Simulation summary

Formula & Space group & Method & Mean force-constant self-term for Zr [N/m] & Mean force-constant self-term for N [N/m] & Mean force-constant self-term for F [N/m] \\
\hline
ZrNF (zirconium nitride fluoride) & P21/c & r²SCAN & 343 & 281 & 89 \\